Pb2Sn2Se2STe (space group Cm, monoclinic) was studied in DFT (r2SCAN), where its E_f equals -0.5 eV per atom.
Within DFT-PBEsol, Cs2Ba2AsSb (space group P4mm) (at 2 GPa) is found to have an average volume per atom of 42 Å³/atom.
Within DFT (r2SCAN), Ta2WSiC4 (space group P3m1, trigonal) (biaxial ε∥ = -1.6%, (0001) plane) is found to have a strain perpendicular to the (0001) plane of 1.287 %.
ZrNiZnAl (space group P-3m1) was studied in PET-OMat-S (machine-learned potential), where its lowest q = 0 optical phonon frequency ν_opt (minus sign if imaginary) equals 111.0 cm⁻¹.
ScAgTiS4 (space group Imma, orthorhombic) was studied in DFT-PBEsol, where its B0 equals 84 GPa.
Within rVV10, WNb2S2Se4 (space group P3m1, trigonal) is found to have a calculated bandgap of 0.0 eV.
Within HISS, Rh2Ge (space group P-62m, hexagonal) (same cell size and shape as Pd2Ge) is found to have a density of states N(E) averaged over approximately EF ± 0.2 eV of 0.725 states/eV per atom.
V2Te (space group P4/nmm, tetragonal) was studied in HSE06+D3(BJ), where its density of states N(E) averaged over approximately EF ± 0.4 eV equals 0.523 states/eV per atom.
Within PBEsol+DMFT, Ti2V3CN4 (space group P-6m2) is found to have a largest persistent d-electron local moment in the paramagnet of 0.196 μ_B, a maximum equal-time d-shell moment of 1.675 μ_B and a mass enhancement m*/m of 1.230.
Within HSE12s, Sc3Pd (space group Immm, orthorhombic) is found to have a density of states N(E) averaged over approximately EF ± 0.4 eV of 0.805 states/eV per atom.
Within rev-vdW-DF2, Sn3PbS8 (space group R-3) is found to have a calculated bandgap of 0.3 eV.
CaMgS2 (space group Cmcm, orthorhombic) was studied in DFT (r2SCAN), where its E_f equals -2.0 eV per atom.
ZrMoZn4 (space group F-43m, cubic) was studied in SevenNet-0 (machine-learned potential), where its lowest q = 0 optical phonon frequency ν_opt (minus sign if imaginary) equals 62.14 cm⁻¹.
Within HSE06+D3(BJ), Te3SeO8 (space group Ama2, orthorhombic) is found to have an E_f of -0.9 eV per atom.
LiMnBr4 (space group I-4, tetragonal) was studied in DFT (r2SCAN), where its average volume per atom equals 31 Å³/atom.
Ta2NbAsP2 (space group Amm2, orthorhombic) was studied in rev-vdW-DF2, where its average volume per atom equals 16 Å³/atom.